According to r²SCAN+rVV10, P-6m2 TaN(11-20) on R-3 ZnGeO3(0001) has a minimum atom–atom distance between film and substrate of 1.98 Å and an interface dipole of 1.29 eV.
According to r²SCAN+rVV10, RuGa2(010) covered by lithium(111) has a minimum atom–atom distance between film and substrate of 2.57 Å and an interface dipole of -2.13 eV.
At the r²SCAN+rVV10 level, Ca4P2O(001) covered by aluminum(100), lattice match 2 shows a minimum atom–atom distance between film and substrate of 2.45 Å and an interface dipole of 1.70 eV.
At the r²SCAN+rVV10 level, Pm-3m ScPt3(111) on P3121 AlAsO4(0001) shows a minimum atom–atom distance between film and substrate of 1.99 Å and an interface dipole of 0.0908 eV.